We ran transition-state theory on optB88-vdW//r²SCAN+rVV10 on the reaction RuO4 → RuO3* + O* at a full inhibitor layer of butyltrihydroxysilane (bound by Si(nBu)(OH)3 → SiC4H11O3* + ½ H2; 5.1 per nm²), less one molecule per cell, on bare Ru(0001) slab (1.57 nm² cell, gas at 10 Pa) (remark: not checked against measurements; from a constrained structure, not a true saddle; the adsorbed precursor is ionized, so this holds only at about one per cell; the reference layer relaxed to a lower form; the top may be a constrained point on the way into the layer; with estimated vibrations) and found that its log10 of the rate constant from the adsorbed state in s⁻¹ at 250 °C is 2.8.